{"formula": "underdense amorphous InGaZnO4 of density 4.75 g/cm³", "case": "Ga atom (neighbours O at 1.86, 1.89, 1.92, 1.97 and 2.05 Å; nearest metal Ga at 2.75 Å; 4.2 Å from the defect) at interstitial H (charge 0; as H on metal; nearest metals Zn at 1.6 Å, Ga at 3.5 Å, Ga at 4.1 Å, Ga at 4.2 Å and In at 4.4 Å)", "xc": "HSE06 on r²SCAN geometries", "remark": "a learned potential made the glass; this form is never the stable one in HSE06", "spin-up minus spin-down s-electron count in the atomic PAW sphere [electrons]": -0.002, "np↑ − np↓ within the atomic PAW sphere [electrons]": -0.001, "d contribution to the atomic spin moment inside the PAW sphere [electrons]": 0.000}